Computed values

Al(C2H5)3* → Al(C2H5)2* + C2H5* on Al-terminated RuAl(100) with 7.4 CO nm⁻² preadsorbed, cell cross-section 1.07 nm^2 by harmonic transition-state theory on rev-vdW-DF2 (remark: this method missed its lab check on clean surfaces' barriers; the barrier may be too high, as the path starts above the reactants' lowest state; the surface itself rearranges; the layer rearranges into a higher form than its reference, and a lower one may exist; any barrier to entering the layer is left out; an earlier saddle may be higher; may be too fast, as any rise to the separated fragments isn't counted) -> log10(sr) at 300 °C, with sr the reactive sticking coefficient without blocking by the layer -2.8
the reaction WOF4* → WOF3* + F* on Si-terminated tetragonal WSi2(112) precovered with 12.1 O per nm², 1.24 nm² cell by harmonic transition-state theory on rev-vdW-DF2 (remark: this method missed its lab check on clean surfaces' barriers; the barrier may be too high, as the path starts above the reactants' lowest state; the surface itself rearranges; the layer rearranges into a higher form than its reference, and a lower one may exist; may include a further rebuilding of the surface; DFT didn't follow the whole path; an earlier saddle may be higher) -> log10(sr) at 300 °C, with sr the reactive sticking coefficient without blocking by the layer -9.1
reaction IrCp(CO)2* → Ir(cyclo[CCHCHCHCH])(CO)2* + H* on Ir(111) precovered with 5.6 CO per nm², cell cross-section 1.61 nm^2 by harmonic transition-state theory on rev-vdW-DF2 (remark: this method missed its lab check on clean surfaces' barriers; may be too fast, as any rise to the separated fragments isn't counted) -> log10(sr) at 300 °C, with sr the reactive sticking coefficient without blocking by the layer 0.0
the reaction Ni(Me-amd)2* → Ni(Me-amd)* + Me-amd* on Al/Ni-terminated NiAl(110) precovered with 2.4 Me-amd per nm², 1.64 nm² cell, Me-amd: N,N'-dimethylacetamidinate by harmonic transition-state theory on optB88-vdW//rev-vdW-DF2 (remark: the same calculation in rev-vdW-DF2 missed its lab check on clean surfaces' barriers; the barrier may be far too high, as the path may not begin at the reactant's lowest pose; the saddle has no imaginary mode on a rigid slab; any barrier to entering the layer is left out; may be too fast, as any rise to the separated fragments isn't counted) -> log10(sr) at 300 °C, with sr the reactive sticking coefficient without blocking by the layer 0.0
dissociation of adsorbed N2H4 into adsorbed NH2NH and H on the Ru(0001) surface precovered with 1.9 MeCp ligands per nm², cell cross-section 1.59 nm^2 by harmonic transition-state theory on rev-vdW-DF2 (remark: this method missed its lab check on clean surfaces' barriers; any barrier to entering the layer is left out) -> log10(sr) at 300 °C, with sr the reactive sticking coefficient without blocking by the layer 0.0
Mo((CH3)3CN)2(N(CH3)2)2* dissociating to Mo((CH3)3CN)2(N(CH3)2)* + N(CH3)2* on Mo(321) with θ(O) = 7.8 nm⁻², cell cross-section 1.67 nm^2 by harmonic transition-state theory on rev-vdW-DF2 (remark: this method missed its lab check on clean surfaces' barriers; the layer rearranges into a higher form than its reference, and a lower one may exist; may be too fast, as any rise to the separated fragments isn't counted) -> log10(sr) at 300 °C, with sr the reactive sticking coefficient without blocking by the layer 0.0
reaction AlCl3* → AlCl2* + Cl* on Al-terminated γ-TiAl(110) precovered with 8.8 CH3 per nm², cell cross-section 1.37 nm^2 by harmonic transition-state theory on optB88-vdW//rev-vdW-DF2 (remark: the same calculation in rev-vdW-DF2 missed its lab check on clean surfaces' barriers; the layer has a lower arrangement that the search missed; the surface itself rearranges; counts from the reactant's rearranged layer; the search may have missed a lower arrangement of the layer; may include a further rebuilding of the surface; the layer is metastable; any barrier to entering the layer is left out; no saddle, and the path may rise further; may be too fast, as any rise to the separated fragments isn't counted) -> log10(sr) at 300 °C, with sr the reactive sticking coefficient without blocking by the layer 0.0
surface reaction SiH2I2* → SiHI2* + H* on silicon-terminated NiSi2(111) precovered with 7.8 CO/nm², cell cross-section 1.15 nm^2 by harmonic transition-state theory on r2SCAN+rVV10//rev-vdW-DF2 (remark: the same calculation in rev-vdW-DF2 missed its lab check on clean surfaces' barriers; the layer has a lower arrangement that the search missed; the surface itself rearranges; counts from the reactant's rearranged layer; the top may be too high, as its layer is in a higher form than the reactant's; the layer is metastable) -> log10(sr) at 300 °C, with sr the reactive sticking coefficient without blocking by the layer -9.0
*H2O2 → *OOH + *H on PF3*-precovered Rh(111), 3.0 PF3* nm⁻², cell cross-section 1.01 nm^2 by harmonic transition-state theory on rev-vdW-DF2 (remark: this method missed its lab check on clean surfaces' barriers; any barrier to entering the layer is left out; only an estimate, as no saddle converged; further bonds break past the saddle) -> log10(sr) at 300 °C, with sr the reactive sticking coefficient without blocking by the layer -0.5
the reaction TaBr5* → TaBr4* + Br* on Si-terminated TaSi2(10-12) precovered with 6.5 CH3 per nm², 1.53 nm² cell by harmonic transition-state theory on optB88-vdW//rev-vdW-DF2 (remark: the same calculation in rev-vdW-DF2 missed its lab check on clean surfaces' barriers; the saddle has no imaginary mode on a rigid slab; the surface itself rearranges; the layer rearranges into a higher form than its reference, and a lower one may exist; getting through the layer probably has a higher barrier; may be too fast, as any rise to the separated fragments isn't counted) -> log10(sr) at 300 °C, with sr the reactive sticking coefficient without blocking by the layer -4.4
reaction Co(tmeda)Cl2* → Co(tmeda)Cl* + Cl* on Si-terminated CoSi2(111) precovered with 6.1 Co per nm², 1.49 nm² cell, tmeda: tetramethylethylenediamine by harmonic transition-state theory on r2SCAN+rVV10//rev-vdW-DF2 (remark: the same calculation in rev-vdW-DF2 missed its lab check on clean surfaces' barriers; the saddle has no imaginary mode on a rigid slab; may be too fast, as any rise to the separated fragments isn't counted) -> log10 of the reaction probability per gas-surface collision at 300 °C 0.0
the reaction SiCl4* → SiCl3* + Cl* on Si-terminated C54-TiSi2(111) precovered with 3.7 N(CH3)2 per nm², 1.36 nm² cell by harmonic transition-state theory on RPBE//rev-vdW-DF2 (remark: the barrier may be too high, as the path starts above the reactants' lowest state; may be too fast, as any rise to the separated fragments isn't counted) -> log10(sr) at 300 °C, with sr the reactive sticking coefficient without blocking by the layer -23.7
reaction SiH3CH3* → SiH2CH3* + H* on Si-terminated MnP-type RhSi(011) (axes b < a < c) precovered with 4.4 PF3 per nm², cell cross-section 1.58 nm^2 by harmonic transition-state theory on RPBE//rev-vdW-DF2 (remark: any barrier to entering the layer is left out) -> log10(sr) at 300 °C, with sr the reactive sticking coefficient without blocking by the layer -12.6
decomposition of MoOCl4* to MoCl4* + O* over silicon-terminated Mo3Si(110) with preadsorbed hydrogen (14.8 atoms/nm²), cell cross-section 1.35 nm^2 by harmonic transition-state theory on r2SCAN+rVV10//rev-vdW-DF2 (remark: the same calculation in rev-vdW-DF2 missed its lab check on clean surfaces' barriers; the saddle has no imaginary mode on a rigid slab; the layer rearranges into a higher form than its reference, and a lower one may exist; any barrier to entering the layer is left out; the saddle is mainly another motion than the bond's breaking; may be too fast, as any rise to the separated fragments isn't counted) -> log10(sr) at 300 °C, with sr the reactive sticking coefficient without blocking by the layer 0.0
dissociation SiH2Cl2* → SiH2Cl* + Cl* on the mixed Ru/Si-terminated RuSi(110) surface (CsCl structure) precovered with 16.5 Ru atoms per nm², cell cross-section 0.97 nm^2 by harmonic transition-state theory on optB88-vdW//rev-vdW-DF2 (remark: the same calculation in rev-vdW-DF2 missed its lab check on clean surfaces' barriers; the surface itself rearranges; the program warned about an electronic state; a lower path, on which other bonds change too, may exist; the path may rise further; only an estimate, as no saddle converged) -> log10 of the reaction probability per gas-surface collision at 300 °C -0.9
formation of Ni(CH2CHCH2)(CH2CHCH)* and H* from Ni(CH2CHCH2)2* on the Ni/Si-terminated NiSi(111) slab with Cl preadsorbed at an areal density of 5.2 nm⁻², cell cross-section 1.16 nm^2 by harmonic transition-state theory on optB88-vdW//rev-vdW-DF2 (remark: the same calculation in rev-vdW-DF2 missed its lab check on clean surfaces' barriers; the barrier may be too high, as the path starts above the reactants' lowest state; the layer rearranges into a higher form than its reference, and a lower one may exist; the search may have missed a lower arrangement of the layer; may be too fast, as any rise to the separated fragments isn't counted) -> log10(sr) at 300 °C, with sr the reactive sticking coefficient without blocking by the layer -2.1
the reaction Al(C2H5)3* → Al(C2H5)2* + C2H5* on Al/Rh-terminated RhAl(110) precovered with 4.0 C2H5 per nm², 1.01 nm² cell by harmonic transition-state theory on optB88-vdW//rev-vdW-DF2 (remark: the same calculation in rev-vdW-DF2 missed its lab check on clean surfaces' barriers; the barrier may be too high, as the path starts above the reactants' lowest state; the layer rearranges into a higher form than its reference, and a lower one may exist; the saddle is mainly another motion than the bond's breaking; may be too fast, as any rise to the separated fragments isn't counted) -> log10(sr) at 300 °C, with sr the reactive sticking coefficient without blocking by the layer -5.3